First-principles data

MgHg2CdS4 (I-42m), at 300 K; r2SCAN+rVV10; median free path ℓ of the phonons that carry heat 6.2 nm; median velocity of the phonons responsible for heat conduction 1.4 km s⁻¹; median τ of heat-carrying phonons 4.3 ps